DFT results

compound  space group  case  theory  one-dimensional root-mean-square displacement of barium at 298 K from r2SCAN [angstrom]
tetragonal BaS2  I4/mcm  element: Ba  r2SCAN, harmonic  0.108